Computed values

| Crystal | Symmetry | Functional | Remark | Result |
|---|---|---|---|---|
| hexagonal WS<sub>2</sub>(0001)/rhombohedral KDyS<sub>2</sub>(0001) heterostructure | - | r2SCAN+rVV10 with HSE06 band edges | 4f levels left out | valence band offset ΔE<sub>v</sub> (positive if lower in the substrate) -0.619 eV; conduction band offset ΔE<sub>c</sub> (positive if lower in the substrate) -2.28 eV |
| In<sub>0.5625</sub>Ga<sub>0.4375</sub>As<sub>0.3125</sub>P<sub>0.6875</sub>–In<sub>0.1875</sub>Ga<sub>0.8125</sub>As<sub>0.3125</sub>P<sub>0.6875</sub> heterointerface, strained to In<sub>0.5625</sub>Ga<sub>0.4375</sub>As<sub>0.3125</sub>P<sub>0.6875</sub> (001) | - | HSE06 with spin–orbit coupling | - | conduction band offset ΔE<sub>c</sub> (positive if lower in the first layer) 0.224 eV; valence band offset ΔE<sub>v</sub> (positive if lower in the second layer) -0.146 eV; theoretical energy gap of the first layer 1.39 eV; theoretical energy gap of the second layer 1.47 eV |
| HgI<sub>2</sub>/MoSi<sub>2</sub>N<sub>4</sub> vdW heterojunction | - | r2SCAN+rVV10 | - | binding energy per unit area 12.2 meV/Å²; d<sub>interlayer</sub> 3.49 Å; interfacial dipole 0.0840 eV |
| rhombohedral KErS<sub>2</sub>(10-14)/cubic SrF<sub>2</sub>(110) heterostructure, lattice match 2 | - | r2SCAN+rVV10 with HSE06 band edges | 4f levels left out | valence band offset ΔE<sub>v</sub> (positive if lower in the substrate) 4.86 eV; conduction band offset ΔE<sub>c</sub> (positive if lower in the substrate) -1.02 eV |
| Rh(001)–polar orthorhombic hafnia-type ZrO<sub>2</sub>(110) interface | - | r2SCAN+rVV10 with HSE06 band edges | - | E<sub>c</sub> − E<sub>F</sub> at the interface 2.51 eV |
| ZrSeS/MoTeSe vdW heterojunction | - | r2SCAN+rVV10 | - | binding energy per unit area 15.3 meV/Å²; d<sub>interlayer</sub> 3.38 Å; interfacial dipole 0.0559 eV |
| cubic HfC(100)/orthorhombic ScAlN<sub>2</sub>(010) [wurtzite (10-10)] interface | - | r2SCAN+rVV10 | - | shortest film–substrate distance 2.34 Å; interfacial dipole 1.46 eV |
| rhombohedral CaSnO<sub>3</sub>(01-12)/trigonal Hf<sub>2</sub>N<sub>2</sub>S(0001) heterostructure | - | r2SCAN+rVV10 with HSE06 band edges | - | valence band offset ΔE<sub>v</sub> (positive if lower in the substrate) -2.71 eV; conduction band offset ΔE<sub>c</sub> (positive if lower in the substrate) 0.340 eV |
| Fe5Ni | Cmmm | DFT (r2SCAN) | - | bulk modulus B 185 GPa |
| Fm-3m ThN(111) on Fm-3m PbF2(111) | - | r2SCAN+rVV10 | - | shortest film–substrate distance 2.22 Å; interfacial dipole 0.0340 eV |
| rhombohedral MgPSe<sub>3</sub>(0001)/tetragonal CuGaSe<sub>2</sub>(101) interface | - | r2SCAN+rVV10 | - | work of separation W<sub>sep</sub> 0.188 J/m²; shortest film–substrate distance 3.42 Å; interfacial dipole -0.00588 eV |
| R-3m RbSmS2(10-14) on P-3m1 Tm2O2S(0001), fit 2 | - | r2SCAN+rVV10 with HSE06 band edges | 4f levels left out | valence band offset ΔE<sub>v</sub> (positive if lower in the substrate) 0.350 eV; conduction band offset ΔE<sub>c</sub> (positive if lower in the substrate) -0.693 eV |